First-principles data

We ran PBEsol on Sr4Ag3Sn in No. 25 (ε_biax = +3% in the (001) plane, all other strains zero) (remark: doubtful) and found that its strain energy E_s is 11.56 meV atom⁻¹. When Sc2VAsO8 in No. 38 (under biaxial strain of +0.75% in the (001) plane) is calculated with PET-OMat-S (machine-learned potential), the strain energy E_s is 0.743 meV atom⁻¹ and the ⟨σ_∥⟩ (tension positive) is 1.209 GPa. When Pb5Mg2Se2Te5 in No. 160 (under biaxial strain of +1.5% in the (0001) plane) is calculated with PBEsol, the strain energy E_s is 2.741 meV atom⁻¹ and the ⟨σ_∥⟩ (tension positive) is 0.982 GPa. When CoPtCu5 in No. 160 (under biaxial strain of +2.4% in the (0001) plane) is calculated with EAM (force field), the strain energy E_s is 10.09 meV atom⁻¹ and the ⟨σ_∥⟩ (tension positive) is 5.172 GPa. When LuHI2 in No. 194 (+0.8% uniaxial deformation along [11-20]) is calculated with r2SCAN+D3(BJ), the strain energy E_s is 0.346 meV atom⁻¹ and the uniaxial stress σ (positive in tension) is 0.649 GPa. We ran rev-vdW-DF2 on TaTi2Se4Te2 in No. 156 (under biaxial strain of +1% in the (0001) plane) and found that its strain energy E_s is 1.751 meV atom⁻¹ and its ⟨σ_∥⟩ (tension positive) is 1.290 GPa. We ran PET-MAD-S 1.6 (machine-learned potential) on Hf2ScN in No. 194 (under biaxial strain of -1.5% in the (10-10) plane) and found that its strain energy E_s is 6.672 meV atom⁻¹ and its ⟨σ_∥⟩ (tension positive) is -4.086 GPa. We ran vdW-DF on kesterite Cu2ZnGeTe4 (ε = +1.5% along [001], all other strain components zero) and found that its strain energy E_s is 1.106 meV atom⁻¹ and its uniaxial stress σ (positive in tension) is 0.752 GPa. When Ta6Mo in No. 139 (under biaxial strain of -3% in the (110) plane) is calculated with EAM (force field), the strain energy E_s is 34.42 meV atom⁻¹ and the ⟨σ_∥⟩ (tension positive) is -10.97 GPa. We ran PET-OMat-S (machine-learned potential) on orthorhombic tantalum(V) nitride (+1.5% uniaxial deformation along [001]) and found that its strain energy E_s is 2.672 meV atom⁻¹ and its uniaxial stress σ (positive in tension) is 4.225 GPa. When CdSn4Se5 in No. 87 (under biaxial strain of +1.5% in the (001) plane) is calculated with rMS-RPBEl (remark: doubtful: the cells may differ in a second way, such as a distortion that only some of them made, so their differences needn't come from the stated change), the strain energy E_s is 4.235 meV atom⁻¹ and the ⟨σ_∥⟩ (tension positive) is 1.718 GPa. We ran PET-OMat-S (machine-learned potential) on MnPt6In in No. 123 ([110]–[001] shear strain: +5.4%) and found that its strain energy E_s is 10.30 meV atom⁻¹ and its shearing stress is 3.913 GPa.